r²SCAN+rVV10 predicts that Mg2P2Se6 (space group R-3) has a magnetic moment per atom of 0.00 μ_B/atom.